First-principles data

rev-vdW-DF2 gives monoclinic Bi<sub>2</sub>SbGaTe<sub>6</sub> [Cm] (+1% (100) biaxial strain) a lattice constant a of 20.25 Å, a lattice constant b of 4.329 Å, a lattice constant c of 7.564 Å, a density of 6.962 g/cm³, a mean distance to the nearest neighbour of 2.970 Å and a shortest distance from Bi to its first shell of neighbours of 3.091 Å.
PBEsol predicts that TiOF [R-3m] (+1% biaxial strain in the (0001) plane) has a lattice constant a of 3.482 Å, a lattice constant c of 17.07 Å, a density of 4.606 g/cm³, a mean distance to the nearest neighbour of 2.084 Å, a shortest distance from O to its first shell of neighbours of 2.009 Å and a longest distance from O to its first shell of neighbours of 2.057 Å. When unstrained TiOF (rutile, P42/mnm) is measured, the density is 4.22 g/cm³ (X-ray density, X-ray cell).